First-principles data

* tetragonal ZrO2: optB86b-vdW (remark: doubtful: it includes the strain energy of another functional's geometry) energy relative to the P21/c structure 24.74 meV/atom
* cubic HfO2: GGA-PBEsol energy relative to the P21/c structure 58.79 meV/atom